| compound | system | theory | remark | result |
|---|---|---|---|---|
| three-step thermal ALD of WSi₂ with W(CH₃)₆, SiH₄ and H₂ pulses, in that order, on Si-terminated tetragonal WSi₂(112) | doses: 10 Pa for 2 s then 100 Pa for 10 s then 100 Pa for 10 s, with 5 s purges | a mean-field microkinetic model on r2SCAN+rVV10//rev-vdW-DF2 (worse than guessing on published processes) | this model missed its lab check; growth from the precursor alone may be false; the model has no sink for the precursor's carbon, so any that stays limits growth; saturation is unsure, as dense layers rebuild the surface; no growth of WSi2, with solid C favoured; that may be false, as this functional puts deposition too far uphill; not yet steady | net number of Si atoms deposited per unit area per cycle at 200 °C 0.030 atoms/nm²; net number of W atoms deposited per unit area per cycle at 200 °C 0.015 atoms/nm² |
| thermal ALD of TiSi₂ on silicon-terminated TiSi₂(111) (C54 structure) with TiF₄ as the precursor followed by SiH₂Cl₂ as the co-reactant | doses: 10 Pa for 2 s then 100 Pa for 10 s, with 5 s purges | a mean-field microkinetic model on rev-vdW-DF2 (worse than guessing on published processes) | this model missed its lab check; some by-products' volatility is assumed; saturation is unsure, as dense layers rebuild the surface; self-limited growth; the amount may depend on the film's assumed reach | net number of Si atoms deposited per unit area per cycle at 400 °C 0.94 atoms/nm²; net number of Ti atoms deposited per unit area per cycle at 400 °C 0.47 atoms/nm² |